With DFT-PBEsol, we obtain for an isolated sheet of 3R-molybdenum disulphide (2 layers thick) (remark: doubtful) an electron effective mass of 0.77 m₀.
With DFT (LDA), we obtain for monoclinic Mg2CdZnS4 (Pm) an electron effective mass of 0.20 m₀.
Calculations on trigonal InAlN2 (P3m1) with DFT-PBE yield an electron effective mass of 0.14 m₀.
Calculations on monoclinic In2Ga3ScN6 (Pm) with DFT-PBE yield an electron effective mass of 0.13 m₀.
With PBE+D3(BJ), we obtain for an isolated sheet of rhombohedral BiSbSeTe2 (R3m) (1L) an electron effective mass of 0.10 m₀.
With DFT-PBEsol, we obtain for orthorhombic B3P2N (Cmc21) an electron effective mass of 0.37 m₀.
Calculations on rhombohedral GaAl4As3Sb2 (R3m) with rSCAN yield an electron effective mass of 0.09 m₀.
Calculations on tetragonal Ge4SnSiN8 (I-4) with RPBE yield an electron effective mass of 0.20 m₀.
With DFT-PBE, we obtain for tetragonal Sr2MoRuO6 (I4/m) (remark: doubtful) an electron effective mass of 0.51 m₀.
Calculations on Ruddlesden-Popper rubidium tetrachlorocadmate with DFT-PBEsol yield an electron effective mass of 0.48 m₀.
With r2SCAN+rVV10, we obtain for a sheet of 2H-SnS2 (P-3m1) (1 layer) an electron effective mass of 0.37 m₀.
With PBE+D3(BJ), we obtain for an isolated sheet of monoclinic Bi2Sb2Se3Te3 (Cm) (2 layers thick) an electron effective mass of 0.11 m₀.
With revPBE+D3(BJ), we obtain for Li2GaAlO4 (C2/m) an electron effective mass of 0.49 m₀.
With PBE+D3(BJ), we obtain for monoclinic Sn3S2Se4 (C2/m) an electron effective mass of 0.30 m₀.
Calculations on monoclinic BiSb5Se3Te6 (Cm) with r2SCAN+rVV10 (remark: doubtful: the gap is so narrow that the bands may be inverted) yield an electron effective mass of 0.09 m₀.
Calculations on an isolated sheet of monoclinic HfSSe (C2/m) (2 layers thick) with DFT (LDA) yield an electron effective mass of 0.29 m₀.
With DFT (r2SCAN), we obtain for a sheet of WSSe (P-3m1) (1 layer) (remark: doubtful) an electron effective mass of 0.36 m₀.
With GFN1-xTB (tight binding), we obtain for B4PN3 (P-43m) (remark: doubtful) an electron effective mass of 0.51 m₀.
Calculations on La2ScAlO6 (R-3) with DFT (r2SCAN) (remark: doubtful) yield an electron effective mass of 2.85 m₀.
With mBJ, we obtain for monoclinic GaAl5SbAs5 (Pm) an electron effective mass of 0.18 m₀.
With DFT (r2SCAN), we obtain for tetragonal NaAgPdH4 (I-4m2) an electron effective mass of 0.32 m₀.
Calculations on monoclinic MgTiO3 (magnesium titanate) (C2/m) with DFT (LDA) yield an electron effective mass of 2.65 m₀.
Calculations on triclinic BiSbAsPO10 (P1) with BLYP yield an electron effective mass of 0.85 m₀.
With DFT-PBEsol, we obtain for orthorhombic BiSeI (bismuth selenoiodide) (Pnma) an electron effective mass of 0.25 m₀.